Computed values

tetragonal TiNbN₂ in P4/mmm (under uniaxial strain of -0.8% in the [001] direction) was studied in DFT (PBEsol), where its computed bandgap equals 0.00 eV.
Within GW (G0W0@PBE), RbCl in P63/mmc is found to have a computed bandgap of 7.52 eV. In the lab, RbCl (Fm-3m) shows a band gap of 8.3 eV.